crystal  space group  system  method  remark  result
tetragonal Co4 Rh5 Zn1  No. 123  +1% axial strain in the [100] direction  PBEsol+DMFT  -  calculated band gap 0.0 eV
fluorite-type NiSi2  -  -  LDA  -  bulk modulus 166 GPa
orthorhombic As1 Mo1 P1 Ta1  No. 44  -0.75% axial strain in the [100] direction  MS-B86bl  -  density of states within about 0.2 eV of the Fermi level 0.377 states/eV per atom; mean Fermi velocity 4.852 10⁵ m/s
monoclinic Cd5 Hf4 Zn2  No. 10  keeping the Hf4Zn2In5 lattice  r2SCAN+SOC  -  density of states within about 0.4 eV of the Fermi level 0.757 states/eV per atom
orthorhombic Cr1 Cu2 Se4 Si1  No. 31  -  HSE06  -  largest spin moment on one atom 3.650 μB
orthorhombic Ge1 Hf3 Si1 Ta1  No. 40  -  HSE06  -  calculated band gap 0.0 eV
cubic C1 Lu3 Sn1  No. 221  -  GGA-PBEsol  -  bulk modulus 98 GPa
monoclinic Ag4 Sn1  No. 12  ε_biax = +2.4% in the (100) plane  MACE-MPA-0 (machine-learned potential)  doubtful  energy relative to the unstrained cell 3.346 meV/atom; mean in-plane stress, positive in tension 1.055 GPa